{"formula": "CsBrCl2", "sg": "No. 205", "xc": "r2SCAN+rVV10", "formation energy [eV/atom]": -1.30}
{"formula": "Ca2MnFeO5", "sg": "No. 26", "xc": "r2SCAN meta-GGA", "formation energy [eV/atom]": -2.54}